First-principles data

With r2SCAN, we obtain for the (1 0 0) face of CaCoNiSi₂ (calcium cobalt nickel silicide) [I4̄m2] (5.8 Å film) a work function of 4.0 eV.
Calculations on beta-YbLaS₃ with PBEsol yield a hole mass (harmonic mean over directions) of 0.535 m_e, a shear modulus (Hill average) of 38.52 GPa, a Young's modulus (Hill average) of 99.92 GPa, a Poisson's ratio (Hill average) of 0.297, a longitudinal speed of sound in a polycrystal of 4.743 km/s and a transverse speed of sound in a polycrystal of 2.549 km/s.
With PBEsol, we obtain for the (112̄0) face of CrN₂ (chromium nitride) [P6̄m2] (6.7 Å film) a surface energy of 3.1 J/m2.
Calculations on a V(O)⁰ center in InZnNO [Pmc2₁] (32-atom cell) with r2SCAN+D3(BJ) yield a calculated widest gap near the Fermi level of 1.216 eV and a calculated gap between filled and empty levels of 1.216 eV.
Calculations on the (101̄0) face of BaGdO₃ (barium gadolinium oxide) [R3̄c] (7.1 Å film) with PBEsol yield a largest spin moment on one atom of 6.709 μB.
Calculations on a neutral Ni-on-Zr antisite (10-fold site) in Zr3Ni4Sb2As2 [Fmm2] (33-atom cell) with r2SCAN+rVV10 (remark: doubtful: the moment doesn't fit the electron count, so bands are partly filled on this k-mesh) yield a net spin moment of the cell of 2.441 μB and a largest spin moment on one atom of 1.055 μB.
With HSE06, we obtain for BaPdIn [P-62m] (remark: doubtful: it includes the strain energy of another functional's geometry) an energy of formation of -0.7 eV/atom.
With rVV10, we obtain for a Vac(S)⁰ center (site 6 of 8) in WMo₂VS₈ (tungsten molybdenum vanadium sulfide) [P3m1] (36-atom cell) a density of states within about 0.4 eV of the Fermi level of 0.197 states/eV per atom, a spin polarisation near the Fermi level of -25.28 %, a net spin moment of the cell of 2.513 μB and a largest spin moment on one atom of 0.765 μB.
With PBEsol, we obtain for a (010) film of Sr2Zn3O5 (about 8 Å thick (on the ordered crystal's own axes), with Hg for the outermost Zn) a calculated smallest direct gap of 0.798 eV.
Calculations on RbAlSe₂ (rubidium aluminum selenide) [C2/c] with TPSS yield a volume of 34 Å³/atom.
Calculations on a Li(Nb) center in NbS (niobium sulfide) [P3m1] (1 in 18) with HSE12s (remark: doubtful: the cell isn't fully relaxed) yield a density of states within about 0.4 eV of the Fermi level of 0.472 states/eV per atom.
Calculations on Co₅Ni intermetallic [P6̄2m] with PET-OMat-S (machine-learned potential) yield a volume of 11 Å³/atom.
With r2SCAN, we obtain for a V(Ni)⁰ center (next to 2 Co and 10 Ni) in CoNi₇ intermetallic [Fm3̄m] (32-atom cell) a density of states within about 0.4 eV of the Fermi level of 1.093 states/eV per atom, a spin polarisation near the Fermi level of -74.19 %, a net spin moment of the cell of 26.96 μB and a largest spin moment on one atom of 2.029 μB.
With HSE06, we obtain for a V(O)⁰ center (site 2 of 4) in CdZn₆O₇ (cadmium zinc oxide) [C2] (28-atom cell) a calculated widest gap near the Fermi level of 2.330 eV and a calculated gap between filled and empty levels of 2.330 eV.
Calculations on a Rh(Sn) center (site 2 of 2) in SnS₂ (tin sulfide) [R3̄m] (1 in 12) with DD-r2SCANH yield a calculated widest gap near the Fermi level of 1.349 eV, a calculated gap between filled and empty levels of 0.596 eV, a net spin moment of the cell of 1 μB and a largest spin moment on one atom of 0.138 μB. Experimentally, undoped SnS2 (berndtite, P-3m1) has a band gap of 2.1 eV.
Calculations on a Cu(Pt) center (site 2 of 3) in PtS (platinum sulfide) [P4₂/m] (1 in 16) with GFN1-xTB (tight binding) yield a calculated gap between filled and empty levels of 0.000 eV.
With MVS, we obtain for the (1 1 0) face of WRu₂Si (tungsten ruthenium silicide) [P4/mmm] (8.1 Å film) a work function of 4.7 eV.
With N12, we obtain for the (1 1 1) face of CdO (cadmium oxide) [Pm3̄n] (3.6 Å film) an ionization energy of 5.8 eV.
Calculations on a Zn(Mg) center in BaCaMgAu₂ intermetallic [I4̄m2] (1 in 5) with PBEsol yield a substitution energy of 0.2 eV.
Calculations on La₂PtPd₂ intermetallic [Immm] with MACE-MPA-0 (machine-learned potential) yield a lowest optical phonon at the zone centre (negative if imaginary) of 48.46 cm⁻¹.
Calculations on Ca₄Zn₂Al intermetallic [R3̄m] with HSE06 (remark: doubtful: it includes the strain energy of another functional's geometry) yield an energy of formation of -0.1 eV/atom.
With r2SCAN+SOC, we obtain for the (1 1 0) face of CaYPt₂ intermetallic [P4/mmm] (9.8 Å film) a work function of 3.1 eV.
With EAM (force field), we obtain for the (010) surface of PtAg [Pmmn] (7.1 Å film) a surface energy of 1.5 J/m2.
With PET-OMat-S (machine-learned potential), we obtain for a V(Al)⁰ center (next to 4 Al and 12 Fe) in ScFe₈Al₃ intermetallic [P3m1] (36-atom cell, from the pure elements) a defect formation energy of 2.8 eV.